First-principles data

Pu3Al in Pm-3m / r2SCAN / shear modulus: 40 GPa / Young's modulus: 97 GPa
hexagonal ZnKAs in P63/mmc / r2SCAN+rVV10 / shear modulus: 28 GPa / Young's modulus: 67 GPa
orthorhombic SnZnAsP in I212121 / r2SCAN+rVV10 / shear modulus: 39 GPa / Young's modulus: 99 GPa
MgGa2SiN4 in Pmn21 / r2SCAN / shear modulus: 113 GPa / Young's modulus: 283 GPa
rhombohedral Sr3Rb2I8 in R-3m / r2SCAN / shear modulus: 4 GPa / Young's modulus: 10 GPa
cubic AgAsF6 (silver(I) hexafluoroarsenate) in Fm-3m / r2SCAN / shear modulus: 6 GPa / Young's modulus: 16 GPa
tetragonal Ti2Si in I4/mcm / r2SCAN / shear modulus: 109 GPa / Young's modulus: 264 GPa
rhombohedral ZnRu5Si4 in R-3m / r2SCAN / shear modulus: 118 GPa / Young's modulus: 307 GPa
Ca3(BO3)As in P63/mmc / r2SCAN+rVV10 / shear modulus: 50 GPa / Young's modulus: 122 GPa
TaFeP in Pnma / r2SCAN / shear modulus: 159 GPa / Young's modulus: 402 GPa
hexagonal YBaSi4N7 in P63mc / r2SCAN+rVV10 / shear modulus: 118 GPa / Young's modulus: 292 GPa
monoclinic Ta2TiC2 in C2/c / r2SCAN / shear modulus: 105 GPa / Young's modulus: 275 GPa
trigonal In2CaC2 in P-3m1 / r2SCAN / shear modulus: 68.2 GPa / Young's modulus: 166 GPa
monoclinic Ni3Fe7 in C2/m / r2SCAN / shear modulus: 69 GPa / Young's modulus: 183 GPa
monoclinic CuLiO2 in C2/m / r2SCAN / shear modulus: 49 GPa / Young's modulus: 125 GPa
rhombohedral H3PO4 (orthophosphoric acid) in R3 / r2SCAN+rVV10 / shear modulus: 9 GPa / Young's modulus: 24 GPa
monoclinic Ir2Ca2Si in C2/c / r2SCAN / shear modulus: 44 GPa / Young's modulus: 115 GPa
trigonal Ag2SrSe2 in P-3m1 / r2SCAN / shear modulus: 18 GPa / Young's modulus: 49 GPa
monoclinic Pt2Sr2Ge in C2/c / r2SCAN / shear modulus: 34 GPa / Young's modulus: 88 GPa
trigonal Ni2MgHoAs2 in P-3m1 / r2SCAN / shear modulus: 49 GPa / Young's modulus: 128 GPa
rhombohedral PbLiCl3 in R3c / r2SCAN+rVV10 / shear modulus: 11 GPa / Young's modulus: 28 GPa
hexagonal SnZnCa in P63mc / r2SCAN / shear modulus: 41 GPa / Young's modulus: 98 GPa
triclinic Ga7Fe9O24 in P1 / r2SCAN / shear modulus: 73 GPa / Young's modulus: 193 GPa
tetragonal CoHfGe2 in P4/nmm / r2SCAN / shear modulus: 76 GPa / Young's modulus: 191 GPa
rhombohedral Ti3HfC4 in R-3m / r2SCAN / shear modulus: 189 GPa / Young's modulus: 454 GPa
Mg3(BO3)(OH)2F in P21/m / r2SCAN+rVV10 / shear modulus: 66 GPa / Young's modulus: 168 GPa
GaGe2Sb in I-42d / r2SCAN+rVV10 / shear modulus: 40 GPa / Young's modulus: 98 GPa
cubic Ga5Sc3O12 in Ia-3d / r2SCAN / shear modulus: 86 GPa / Young's modulus: 223 GPa
orthorhombic Ti2DyNaO6 in Pmn21 / r2SCAN+U / shear modulus: 93 GPa / Young's modulus: 238 GPa
AgZn2GaS4 in I-4 / r2SCAN+rVV10 / shear modulus: 27 GPa / Young's modulus: 73 GPa
monoclinic SrBaSiSe4 in P21/m / r2SCAN+rVV10 / shear modulus: 16 GPa / Young's modulus: 42 GPa
Sc4SiS2 in Cmc21 / r2SCAN / shear modulus: 47 GPa / Young's modulus: 119 GPa